Simulation summary

Task: estimate the ωB97M-V/SMD//B3LYP-D4 result for the 2nd intermediate of water, aided by NH3, cleaving the Si–Ge bond of SiH2(OH)–GeH3 (cluster model, SiGe) in aqueous solution (3 further explicit waters, etchant at 1 mol/L, associative path; at this point: with the bond broken and a new group on the center).
Answer: intrinsic atomic orbital charge on the central Si 1.36 e and intrinsic atomic orbital charge on the leaving Ge -0.37 e

Task: estimate the ωB97M-V/SMD//B3LYP-D4 result for the third transition state in the aqueous oxidation of the Si-P bond of Si(OH)3-PH2 (a cluster model of phosphorus-doped silicon) by HO2⁻ (3 further explicit waters, etchant at 1 mol/L, multistep oxidation; at this point: P-O forms and O-O breaks).
Answer: intrinsic atomic orbital charge on the central Si 1.93 e and intrinsic atomic orbital charge on the leaving P -0.65 e

Task: estimate the ωB97M-V/SMD//B3LYP-D4 result for the second transition state of NH3-aided water attack on the SiGe model cluster SiH(GeH3)2-GeH3 in aqueous solution (Si–Ge cleavage pathway) (3 further explicit waters, etchant at 1 mol/L, direct path with no adduct; at this point: H transfer).
Answer: intrinsic atomic orbital charge on the central Si 0.75 e and intrinsic atomic orbital charge on the leaving Ge -0.12 e

Task: estimate the ωB97M-V/SMD//B3LYP-D4 result for the intermediate in the aqueous cleavage of the Si-Si bond of Si(SiH3)(OH)2-SiH3 (a cluster model of silicon) by water (4 further explicit waters, in pure water, direct path with no adduct; at this point: with the bond broken and a new group on the center).
Answer: intrinsic atomic orbital charge on the central Si 1.54 e and intrinsic atomic orbital charge on the leaving Si -0.22 e

Task: estimate the ωB97M-V/SMD//B3LYP-D4 result for the second intermediate in the aqueous cleavage of the Si-Si bond of SiH(OH)-SiH2 in the ring SiH(OH)(SiH2)5 (a cluster model of amorphous silicon) by OH⁻ (3 further explicit waters, etchant at 1 mol/L, associative path; at this point: with the bond broken and a new group on the center).
Answer: intrinsic atomic orbital charge on the central Si 1.23 e and intrinsic atomic orbital charge on the leaving Si -0.32 e

Task: estimate the ωB97M-V/SMD//B3LYP-D4 result for the third transition state in the aqueous oxidation of the Si-Ge bond of Si(GeH3)(OH)F-GeH3 (a cluster model of SiGe) by HO2⁻ (3 further explicit waters, etchant at 1 mol/L, multistep oxidation; at this point: Ge-O forms, O-O breaks and H transfer).
Answer: intrinsic atomic orbital charge on the central Si 1.62 e and intrinsic atomic orbital charge on the leaving Ge -0.33 e